- Hf3Zr2N5 (C2/m, #12), point defect Hf_Zr^×, 30-atom cell, from the pure elements: PET-MAD-S 1.6 (machine-learned potential) formation energy E_f 0.17 eV
- Sn2ZrPtS4Se4, point defect V_Sn^× in a sheet, 36-atom cell, from the pure elements: DFT-PBEsol formation energy E_f 3.04 eV
- LiSb (P4/mmm), neutral Sb interstitial, 32-atom cell, Li-rich: PET-MAD-S 1.6 (machine-learned potential) formation energy E_f 2.60 eV
- YCu3Te3 (R-3, #148), point defect V_Cu^×, 28-atom cell, from the pure elements: DFT-PBE (remark: doubtful: it includes the strain energy of another functional's geometry) formation energy E_f -0.34 eV
- GaBSb2 (R3m, #160), point defect V_Sb^× (next to 1 B and 3 Ga), 28-atom cell, from the pure elements: MACE-MPA-0 (machine-learned potential) formation energy E_f 0.45 eV
- GaAlO3 (R-3), neutral Ga vacancy, 40-atom cell, from the pure elements: MACE-MPA-0 (machine-learned potential) formation energy E_f 8.85 eV
- PbSnS2 (Amm2, #38), point defect Sn_S^× (5-fold site), 24-atom cell, from the pure elements: r2SCAN+rVV10 formation energy E_f 2.88 eV
- LiPd2Sn (Fm-3m), neutral Pd vacancy, 32-atom cell, from the pure elements: PET-MAD-S 1.6 (machine-learned potential) formation energy E_f 1.03 eV
- Au5Sn (R32, #155), point defect Sn_Au^× (next to 9 Au and 3 Sn), 24-atom cell, Sn-rich: DFT-PBEsol (remark: doubtful) formation energy E_f 0.26 eV
- GeSi3 (P3m1, #156), point defect V_Si^× (next to 1 Ge and 3 Si), under -1.5% of biaxial strain in the (0001) plane, 36-atom cell, Si-rich: PET-MAD-S 1.6 (machine-learned potential) formation energy E_f 3.74 eV
- ZrTiH2 (Pmmm), neutral Ti interstitial, 32-atom cell, from the pure elements: AM05 (remark: doubtful: it includes the strain energy of another functional's geometry) formation energy E_f 2.12 eV
- Mn2CoCuSb2 (R3m, #160), point defect V_Mn^× (4-fold site), 24-atom cell, from the pure elements: DFT-PBE formation energy E_f 0.18 eV